First-principles data

formula & space group & case & functional & remark & result \\
\hline
SrAu3Al2 & Pnma & r2SCAN structure, axes b < c < a & LAK + Boltzmann transport with a constant relaxation time & the same calculation in r2SCAN missed its lab check on Hall coefficients for a constant mean free path; a component's sign depends on the scattering that is assumed & ordinary weak-field Hall coefficient at 295 K (negative if electron-like) (field along a) 3.02 ×10⁻¹⁰ m³/C; ordinary weak-field Hall coefficient at 295 K (negative if electron-like) (field along b) -3.85 ×10⁻¹⁰ m³/C; ordinary weak-field Hall coefficient at 295 K (negative if electron-like) (field along c) -2.82 ×10⁻¹⁰ m³/C; ordinary weak-field Hall coefficient at 295 K (negative if electron-like) (averaged over directions) -1.22 ×10⁻¹⁰ m³/C \\
low-density amorphous InGaZnO4 (4.75 g/cm³) & - & O atom (neighbours Ga at 1.82 Å (which has 4 O), Zn at 1.97 Å (4 O), Zn at 2.03 Å (4 O); H at 2.29 Å; 2.29 Å from the defect) at an O vacancy holding one H (charge -1; as H on metal; the missing O was bonded to 3 In; nearest metals In at 1.6 Å, In at 1.9 Å, In at 2.1 Å, Zn at 3.0 Å and Zn at 3.3 Å) & r2SCAN ΔSCF & not checked against measurements; a learned potential made the glass; it may ionize in a larger cell; metals trap two of the electrons, and in HSE06 such forms are almost never as stable as charge +1; without the cell's charged background, about 0.2 eV higher per unit of positive charge & core-level O 1s binding-energy shift (relative to its element's mean in the defect-free film) -0.63 eV \\
α-quartz SiO2 & - & C-N pair (C_{Si}–N_{O}), charge 0, C1 symmetry, local vibrational mode: the 2nd highest of 4, mainly a stretch of O-C, in a phonon gap & DFT-r2SCAN & its lab check passed, but had no case like this & isotope shift of the harmonic wavenumber (¹³C in place of ¹²C at the defect's C) -13.1 cm-1; isotope shift of the harmonic wavenumber (¹⁸O in place of ¹⁶O at an O 1.40 Å from the defect's C) -18.2 cm-1 \\
gas-phase reaction SnCl2 + N2H4 → Sn(NH2NH)Cl + HCl & - & - & PBE0-D3(BJ)//ωB97X-D3(BJ) & - & reaction enthalpy at 298 K 75.5 kJ/mol \\
Cu impurity at the fcc Rh Σ9 (221)[1-10] symmetric tilt GB & - & substituting for Rh, 1.15 solute atoms per nm² & DFT-r2SCAN & - & shortest Cu-Rh distance 2.61 Å; Bader charge of the Cu solute 0.24 e; expansion normal to the boundary, relative to the clean one -0.01 Å \\
wz-CoO(0001) with 5.7 bridging OH nm⁻², as a model of the native oxide on cobalt & - & reaction BuSH → SBu* + H* (by S-H scission; BuSH = butanethiol), 1.40 nm² cell & optB88-vdW//r2SCAN+rVV10 & not checked against measurements; this method nearly closes the oxide's gap & reaction energy (from the separated reactants to the adsorbed products, with the surface annealed) -1.57 eV \\
O vacancy with added S near the amorphous SiO2/amorphous InGaZnO4 interface (model 2) & - & 1.7 Å into the amorphous SiO2 from interface 1 & HISS & one site in one model; includes a wider rearrangement of the stack; not checked against measurements & passivation reaction energy (negative if exothermic) exchanging atoms with orthorhombic S8 (Fermi level at mid-gap of amorphous InGaZnO4) -0.81 eV; passivation reaction energy (negative if exothermic) from H2S, releasing H2 (Fermi level at mid-gap of amorphous InGaZnO4) -0.32 eV \\
dissociative attachment process e + CrBr2 → Br⁻ + CrBr in the gas phase & - & - & B2GP-PLYP-D3(BJ)//ωB97X-D3(BJ) & not checked against measurements & thermochemical threshold energy at 0 K -0.13 eV \\
Ru(0001) surface with a (2×2) quarter-monolayer oxygen overlayer at hcp sites and 11.9 subsequently adsorbed fluorine atoms per nm² & - & reaction F(g) → F(surface), 1.01 nm² cell & rev-vdW-DF2//r2SCAN+rVV10 & r2SCAN+rVV10 missed its lab check; a rebuilt layer, which a real surface needn't reach & mean reaction energy (from zero up to this coverage) -3.75 eV \\
cristobalite-like GeSe2 & #122 & Cl at an interstitial site (Cl_{i}) & DD-RSH-CAM & - & distance from the Cl atom to its nearest neighbour, Ge (charge +1) 2.21 Å; distance from the Cl atom to its nearest neighbour, Ge (charge -1) 2.32 Å \\
hydroxylated monoclinic HfO2(-111), with 2.3 terminal OH and 2.3 bridging OH per nm² & - & reaction O-H* + SiMe2(NMe2)2 → O-SiMe2(NMe2)* + HNMe2 (first ligand exchange), 1.31 nm² cell & r2SCAN+rVV10 & other bonds change too & length of the new Si-O bond in the product 1.61 Å \\
surface reaction HBr(ads) → Br(ads) + H(ads) on hexagonal MoSi2(10-11) with Si termination & - & - & harmonic transition-state theory on r2SCAN+rVV10//rev-vdW-DF2 & the same calculation in rev-vdW-DF2 missed its lab check on barriers & log10 of the forward rate constant in s⁻¹ (200 °C) 11.7; log10 of the forward rate constant in s⁻¹ (300 °C) 11.7; log10 of the forward rate constant in s⁻¹ (400 °C) 11.7; log10 of the reaction probability per collision from the gas (300 °C) -0.4 \\
A-type La2O3 & - & H at an interstitial site (H_{i}), in its lowest form at each charge & DFT-HSE06 & not checked against measurements & transition level above the valence band top at a hydrostatic volume change of -1.5% (+1/-1) 3.317 eV; transition level above the valence band top at a hydrostatic volume change of +1.5% (+1/-1) 3.347 eV; transition level above the valence band top at -2% biaxial strain in the (001) plane (+1/-1) 3.304 eV; transition level above the valence band top at +2% biaxial strain in the (001) plane (+1/-1) 3.269 eV; transition level above the valence band top at -1% strain under uniaxial stress along [100] in the most favourable orientation (+1/-1) 3.306 eV; transition level above the valence band top at +1% strain under uniaxial stress along [100] in the most favourable orientation (+1/-1) 3.333 eV \\
the reaction CH3CH2CH2CH2* → CH3CH2CH2CH* + H* on Al-terminated θ-CuAl2(001) & - & - & harmonic transition-state theory on r2SCAN+rVV10//rev-vdW-DF2 & the same calculation in rev-vdW-DF2 missed its lab check on barriers & log10 of the forward rate constant in s⁻¹ (200 °C) -0.5; log10 of the forward rate constant in s⁻¹ (300 °C) 1.9; log10 of the forward rate constant in s⁻¹ (400 °C) 3.6; log10 of the backward rate constant in s⁻¹ (300 °C, per site at unit coverages) 0.4 \\
gaseous SiMe(vinyl) & - & name: methyl(vinyl)silicon & ωB97X-D3(BJ) & - & Hirshfeld charge on the Si atom 0.21 e; Hirshfeld charge on the methyl ligand -0.11 e; Hirshfeld charge on the vinyl ligand -0.10 e \\
gas-phase reaction Al(N(CH3)2)2(CH3O) → Al(N(CH3)2)(CH3N)(CH3O) + CH3 & - & - & a collision-limit estimate on ωB97M-V//PBE0-D3(BJ) with Lindemann falloff & not checked against measurements & log10 of an upper bound on the rate constant in s⁻¹ (300 °C, in 100 Pa of N2) -13.3 \\
amorphous Si3N4 with 4.3 NH2 and 4.3 NH per nm², carrying the product of Ru(chd)(CO)3 → Ru(chd)(CO)2* + CO & - & reaction Ru(chd)(CO)2* + H2 → Ru(chd)(CO)(H2)* + CO (with the co-reactant's H-H bond parted), 1.16 nm² cell & optB88-vdW//r2SCAN+rVV10 & not checked against measurements; its edge-sharing tetrahedra may be unusually reactive; one patch of a glass that a learned potential made; the slab has a lower form & reaction energy (from the separated reactants to the adsorbed products) 1.12 eV; reaction energy (from the separated reactants to the separated products) 1.46 eV; desorption energy of the gaseous product 0.33 eV \\
hexagonal Ti & #194 & O on an interstitial site at the deformation-type I2 stacking fault on (0001) & DFT-r2SCAN & - & distance from O to its nearest atom (on the lowest site in the fault) 2.065 Å; distance from O to its nearest atom (far from the fault) 2.073 Å; relaxation volume (far from the fault) 3.3 Å³ \\
interstitial H in amorphous In-Ga-Zn-O with an In:Ga:Zn atomic ratio of 1:4:1 & - & 174-atom sample no. 6 & HISS + transition-state theory with r2SCAN prefactors & a learned potential made the glass; the activation energy is too high, to judge by measurements & activation energy of the defect's diffusivity (charge +1, 100 to 400 °C) 1.54 eV; log10 of the diffusivity's Arrhenius prefactor in cm²/s (charge +1, 100 to 400 °C) -0.9 \\
wurtzite GaN & #186 & Si-H pair (Si_{Ga}–H_{i}), charge 0, Cs symmetry, local vibrational mode: the 3rd highest of 11 & RPBE at r2SCAN's lattice & - & harmonic wavenumber 1313 cm-1 \\
amorphous In-Ga-Zn oxide (In:Ga:Zn = 3:1:1) & - & O atom (bonded to 2 In, 1 Ga and 1 Zn at 1.84 to 2.23 Å), defect-free, quenched sample 4 & DFT-r2SCAN & such values missed their lab check; a learned potential made the glass & quadrupole coupling C_Q of ¹⁷O 2.63 MHz; field-gradient asymmetry η 0.78 \\
Cl on O's site in amorphous In-Ga-Zn oxide (In:Ga:Zn = 2:1:2) & - & charge -1, as a chloride ion, with two electrons trapped near it, with Cl bonded to Ga at 2.37 Å, In at 2.50 Å, In at 2.54 Å, In at 2.81 Å & DFT-r2SCAN & a learned potential made the glass; in a larger cell the conduction band may take its electrons & highest harmonic wavenumber of the defect's atoms, with the host held 307 cm-1; Bader charge of that Cl -0.64 e \\
polar orthorhombic (Pca21) Hf0.5Zr0.5O2 with Sr on 3.12% of the cation sites and compensating vacancies on 1.56% of the O sites & - & (111) film at -3% biaxial strain, one quasi-random Zr16Hf15SrO63 cell & r2SCAN+rVV10 & not checked against measurements & lattice constant a 5.194 Å; lattice constant b 4.995 Å; lattice constant c 5.036 Å \\
BH(ads) on Mo(111) & - & - & rev-vdW-DF2 & - & net Bader charge on the adsorbate -0.73 e; work function change on adsorption (one adsorbate per 1.2 nm²) 0.01 eV; highest harmonic wavenumber of the adsorbate 2453 cm-1 \\
amorphous Ga-Zn oxide (Ga:Zn = 2:1) & - & Zn atom (bonded to 4 O; 3.04 Å from the defect) at an O vacancy (charge +2; the missing O was bonded to 1 Ga and 2 Zn; nearest metals Ga at 1.9 Å, Zn at 2.9 Å, Ga at 2.9 Å, Zn at 3.0 Å and Zn at 3.1 Å) & DFT-r2SCAN & not checked against measurements; a learned potential made the glass; without the cell's charged background, about 0.2 eV higher per unit of positive charge; with the core hole its sign may differ & initial-state Zn 1s binding-energy shift (relative to its element's mean in the defect-free film) 0.32 eV; initial-state Zn 1s binding-energy shift (relative to the same atom without the defect) -0.15 eV \\
gaseous AlMe(OAc) & - & name: (acetato)(methyl)aluminium & binary-encounter-Bethe (BEB) theory on Hartree-Fock orbitals with an ωB97M-V threshold & not checked against measurements & total electron-impact ionization cross section at 50 eV 11.6 Å²; total electron-impact ionization cross section at 70 eV 12.4 Å²; total electron-impact ionization cross section at 100 eV 12.2 Å²; total electron-impact ionization cross section at 200 eV 9.85 Å²; total electron-impact ionization cross section at 500 eV 5.87 Å²; total electron-impact ionization cross section at 1000 eV 3.58 Å² \\
Mg-doped GaN (P63mc, 2.78% of Ga sites substituted, 1.2×10²¹ cm⁻³) & - & periodic array of neutral dopants, at the undoped r2SCAN lattice, no spin-orbit coupling & LAK on r2SCAN geometries & not checked against measurements & Fermi level below the valence band edge 0.135 eV; Fermi level below the conduction band edge 2.871 eV \\
a-InZnO (In:Zn = 1:1) & - & O atom (bonded to 3 In and 1 Zn; to 3 In and 2 Zn without the defect; 3.57 Å from the defect) at interstitial H (charge -1; as a hydroxyl; nearest metals Zn at 2.3 Å, In at 2.5 Å, In at 2.6 Å, In at 2.8 Å and In at 2.8 Å) & DFT-r2SCAN & such values missed their lab check; a learned potential made the glass; metals trap two of the electrons, and in HSE06 such forms are almost never as stable as charge +1; includes a lasting rearrangement of the glass & quadrupole coupling C_Q of ¹⁷O 2.58 MHz; field-gradient asymmetry η 0.33 \\
tetragonal Ru2Al3 & #139 & V_Ru–Cl complex, Cl next to 4 Ru and 5 Al, one Al atom moved from its own site to a site of Ru & DFT-r2SCAN & - & vibrational energy ħω of Cl in the fixed host (lowest of three modes) 36 meV; vibrational energy ħω of Cl in the fixed host (middle of three modes) 39 meV; vibrational energy ħω of Cl in the fixed host (highest of three modes) 39 meV \\
isolated system of one neutral sulfur atom and one neutral germanium atom & - & lowest electronic state found, spin-unrestricted & scalar-relativistic r2SCAN & - & net number of unpaired spins (0.5 Å apart) 2; net number of unpaired spins (0.6 Å apart) 2; net number of unpaired spins (0.7 Å apart) 0.00; net number of unpaired spins (0.8 Å apart) 0.00; net number of unpaired spins (0.9 Å apart) 0.00; net number of unpaired spins (1 Å apart) 0.00 \\
the gas-phase dissociation IrCl2(OH) → IrCl(OH) + Cl & - & - & PBE0-D3(BJ)//ωB97X-D3(BJ) & not checked against measurements; a ground state's spin is unsure & bond dissociation energy at 0 K 2.79 eV \\
gaseous CuBr2⁺ & - & triplet, cation of: copper dibromide & ωB97X-D3(BJ) & a ground state's spin is unsure & Cu-Br distance (center to ligand) 2.263 Å; Br-Cu-Br angle 179 degrees \\